Simulation summary

Compound & Symmetry & Theory & Result \\
\hline
HgCd2S3 & Cc & HSEsol & mean atomic volume 24.8 A^3/atom \\
Ca2Zr3O8 & C2/m & G0W0@r2SCAN (with r2SCAN's spin-orbit coupling added) & calculated smallest direct gap from G0W0 with spin-orbit coupling 6.25 eV; calculated direct QP gap minus fundamental QP gap (G_0W_0, SOC included) 0.10 eV \\